Computed values

crystal & symmetry & functional & ρ [g/cc] & mean nearest-neighbor separation [Å] & lattice constant a [Å] & c [Å] & mean distance between the nitrogen site and the 4 closest atoms [Å] \\
\hline
InAl4N4As & R3m, No. 160 & DFT (r2SCAN) & 4.374 & 1.966 & 3.317 & 42.27 & 2.006 \\